BaAl4Se7 in Pc (structure from r2SCAN with the rVV10 vdW correction) was studied in G₀W₀@r²SCAN, where its calculated energy band gap equals 4.1 eV.